DFT results

Formula, Case, Functional, Remark, Lowest principal static dielectric constant, Median eigenvalue of the static permittivity tensor εs, Static dielectric constant κ along the highest-permittivity principal axis
perovskite SrZrO3 supercell of 8 formula units with 1 Zr replaced by Al and 1 H added interstitially, "0 K clamped monodomain response, lowest-energy atomic arrangement found, zero-stress geometry in P1, axes apc ≤ bpc ≤ cpc", LDA, "the same calculation in r2SCAN+rVV10 missed its lab check; the cell is polar, so this may be a frozen ferroelectric's response", 25.7, 30.8, 58.8
"KTaO3 (perovskite, 8 f.u. cell, 2 Nb in place of Ta)", "single SQS, zero stress, Cm, pseudocubic a ≤ b ≤ c, monodomain, 0 K, clamped", r2SCAN+rVV10 with PBEsol's Born charges and ε∞, "this method missed its lab check; functionals disagree over twofold along one direction; functionals disagree on how polar it is; the cell is polar, so this may be a frozen ferroelectric's response; the soft mode is very sensitive to the pseudopotentials", 146, 230, 274
a (110) superlattice of perovskite SrTiO3 and SrZrO3, "1 and 3 cation planes in turn, stress-free, space group P21, pseudocubic axes a ≤ b, single domain at 0 K and fixed strain", LDA, "not checked against measurements; the cell is polar, so this may be a frozen ferroelectric's response; omits the quantum motion that keeps real SrTiO3 non-polar", 30.9, 37.8, 43.1
rutile TiO2 with 1 Sb for Ti and 1 N for O in 16 formula units, "lowest arrangement found, stress-free, space group Fmm2, the ideal rutile cell's axes a ≤ b, single domain at 0 K and fixed strain", r2SCAN+rVV10 with PBEsol's Born charges and ε∞, "this method missed its lab check; a very soft mode makes the permittivity uncertain along one axis; functionals disagree on whether it's polar; the cell is polar, so this may be a frozen ferroelectric's response; undoped rutile TiO2 comes out much too soft", 195, 216, 980
"BaZrO3 (perovskite, 8 f.u. cell, 1 C in place of Zr)", "R3m, relaxed at zero stress, pseudocubic axes a ≤ b ≤ c, monodomain, mechanically clamped response at 0 K", r2SCAN+rVV10 with PBEsol's Born charges and ε∞, "this method missed its lab check; a very soft mode makes the permittivity uncertain along one axis; the cell is polar, so this may be a frozen ferroelectric's response; its symmetry isn't settled", 33.8, 68.8, 68.8
rutile-structured TiO2 with Ti-site co-substitution of 1 Er and 1 Ta per 16-f.u. supercell, "lowest-energy ordering found, stress-free Cm structure, ideal rutile setting with a ≤ b, clamped single-domain response at 0 K", LDA, "the same calculation in r2SCAN+rVV10 missed its lab check; the rutile cell can't hold a distortion that may lower it; a very soft mode makes the permittivity uncertain along one axis; functionals disagree on how polar it is; the cell is polar, so this may be a frozen ferroelectric's response; undoped rutile TiO2 comes out much too soft", 223, 510, 1310
rutile TiO2 with 4 Sb for Ti and 1 Ti vacancy in 16 formula units, "lowest arrangement found, stress-free, space group C2/m, the ideal rutile cell's axes a ≤ b, single domain at 0 K and fixed strain", LDA, the same calculation in r2SCAN+rVV10 missed its lab check; the rutile cell can't hold a distortion that may lower it; functionals disagree over twofold along one direction; undoped rutile TiO2 comes out much too soft, 53.5, 59.2, 110
"SrZrO3 (perovskite, 8 f.u. cell, 6 Sn in place of Zr)", "constant-strain, single-domain values at 0 K for one stress-free quasirandom P21/m structure, pseudocubic axes ordered a ≤ b ≤ c", r2SCAN+rVV10 with PBEsol's Born charges and ε∞, this method missed its lab check, 16.7, 19.7, 19.7
perovskite SrZrO3 with 1 Si for Zr in 8 formula units, "stress-free, space group R-3, pseudocubic axes a ≤ b ≤ c, single domain at 0 K and fixed strain", r2SCAN+rVV10 with PBEsol's Born charges and ε∞, this method missed its lab check, 35.5, 35.5, 63.7
rutile-structured TiO2 with Ti-site co-substitution of 1 Nd and 1 Ta per 16-f.u. supercell, "lowest-energy ordering found, stress-free Cm structure, ideal rutile setting with a ≤ b, clamped single-domain response at 0 K", PBEsol, "the same calculation in r2SCAN+rVV10 missed its lab check; the rutile cell is partly reconstructed; the rutile cell can't hold a distortion that may lower it; the cell is polar, so this may be a frozen ferroelectric's response; undoped rutile TiO2 comes out much too soft", 122, 184, 270
rutile-structured TiO2 with Ti-site co-substitution of 1 In and 1 V per 16-f.u. supercell, "lowest-energy ordering found, stress-free Cm structure, ideal rutile setting with a ≤ b, clamped single-domain response at 0 K", PBEsol, "the same calculation in r2SCAN+rVV10 missed its lab check; the cell is polar, so this may be a frozen ferroelectric's response; undoped rutile TiO2 comes out much too soft", 156, 164, 213
anatase TiO2 with 1 Y for Ti and 1 V for Ti in 16 formula units, "lowest arrangement found, stress-free, space group P1, the ideal anatase cell's axes a ≤ b, single domain at 0 K and fixed strain", r2SCAN+rVV10 with PBEsol's Born charges and ε∞, "this method missed its lab check; the cell is polar, so this may be a frozen ferroelectric's response", 25.5, 46.1, 59.6
BaTiO3–CaTiO3 perovskite superlattice with (111) orientation, "1 and 1 cation planes in turn, stress-free, space group R3, pseudocubic axes a ≤ b ≤ c, single domain at 0 K and fixed strain", r2SCAN+rVV10 with PBEsol's Born charges and ε∞, "this method missed its lab check; the cell is polar, so this may be a frozen ferroelectric's response", 37.3, 66.8, 66.8
(101)-oriented TiO2/SiO2 superlattice in the rutile structure, "repeated bilayer of 3 and 1 cation planes, free of stress, P21/c structure, ideal rutile basis, constant-strain monodomain values at 0 K", PBEsol, the same calculation in r2SCAN+rVV10 missed its lab check; undoped rutile TiO2 comes out much too soft, 98.6, 126, 149
perovskite BaZrO3 with 1 Ce for Zr in 8 formula units, "stress-free, space group R-3, pseudocubic axes a ≤ b ≤ c, single domain at 0 K and fixed strain", r2SCAN+rVV10 with PBEsol's Born charges and ε∞, this method missed its lab check, 44.3, 44.3, 54.6